DFT results

r2SCAN predicts that tetragonal BaAg2O2 [I41/amd] has a volume of 19 Å³ per atom.
r2SCAN predicts that orthorhombic Ti4Sn (121) [Imma] has a surface energy of 1.8 J/m².
PBEsol predicts that orthorhombic Th5Si6 [Cmmm] has a density of 8.89 g/cm³, an energy above competing phases of 4 meV/atom and a states at Fermi level of 0.67 per eV per atom.
r2SCAN predicts that orthorhombic La3Ge2Si2 [Immm] has a shear modulus of 47.3 GPa and a Young's modulus of 117 GPa.
r2SCAN gives tetragonal Sr2SiO3Cl2 [I4/m] a net moment of 0.0 μB per atom.
r2SCAN predicts that trigonal CdAs2O6 [P-31m] has a density of 5.97 g/cm³, an energy above competing phases of -65 meV/atom and a cohesive energy of 4.06 eV/atom.
r2SCAN gives orthorhombic Mn3Co (131) [Cmcm] a surface energy of 2.2 J/m².
r2SCAN predicts that tetragonal Zr2Si (101) [I4/mcm] has a surface energy of 2.1 J/m².
r2SCAN gives monoclinic BiRuTe [P21/c] a net moment of 0.0 μB per atom.
r2SCAN predicts that the (01-15) surface of alpha-Al2O3 [R-3c] has a surface energy of 2.3 J/m². When Al2O3 (R-3c) is measured, the mean surface energy is 1 J/m² (from equilibrium with liquid nickel, sessile drop).
r2SCAN+rVV10 predicts that monoclinic SbI (201) [C2/m] has a surface energy of 0.1 J/m².
r2SCAN+rVV10 gives fluorite-type PtSn2 a density of 10.70 g/cm³, a cohesive energy of 4.81 eV/atom and a states at Fermi level of 0.298 per eV per atom.
r2SCAN predicts that hexagonal Ni7B3 [P63mc] has a density of 8.23 g/cm³, an energy above competing phases of 15 meV/atom, a cohesive energy of 5.37 eV/atom and a states at Fermi level of 0.48 per eV per atom.
r2SCAN+rVV10 gives orthorhombic PrSn2 (131) [Cmmm] a surface energy of 0.9 J/m².
r2SCAN predicts that tetragonal MnFe3Si8 [P4/mmm] has a bulk modulus of 191 GPa.
r2SCAN gives rhombohedral Mn6Co6Ga3Ge [R-3m] a shear modulus of 71 GPa and a Young's modulus of 184 GPa.
r2SCAN predicts that YTaSi [P4/nmm] has a shear modulus of 62 GPa and a Young's modulus of 157 GPa.
r2SCAN+rVV10 predicts that trigonal CaMnSe2 [P3m1] has a shear modulus of 15 GPa and a Young's modulus of 41 GPa.
evGW0 predicts that hexagonal KZnAs [P63/mmc] has a calculated band gap of 1.5 eV.
r2SCAN+rVV10 predicts that Ca5O4(OH)2 [P-3m1] has a density of 3.04 g/cm³, an energy above competing phases of 18 meV/atom and a cohesive energy of 5.32 eV/atom.
r2SCAN predicts that tetragonal La2Mn2O3Se2 [I4/mmm] has a volume of 18 Å³ per atom.
r2SCAN+D4 gives Ag3SbTe3 [Pnma] a net moment of 0.0 μB per atom.
HSE06 predicts that MgO [Fm-3m] has a calculated least direct gap of 6.54 eV. When it is measured, the band gap is 7.8 eV (direct).
r2SCAN+U gives monoclinic LiCoCrO4 [C2/c] a density of 4.60 g/cm³.